Simulation summary

Compound & Case & Theory & Remark & Reactant adsorption energy (negative if bound) [eV] & Energy of reaction, from isolated reactants to product [eV] \\
\hline
Si(001)-(2×1):H with non-rebonded SB steps & reaction SiCl2(g) + H* → SiHCl2* (insertion in a surface bond) at a surface Si atom at a step's edge, 4.73 nm² surface cell & RPBE//r2SCAN+rVV10 & not checked against measurements & 0.19 & -0.69 \\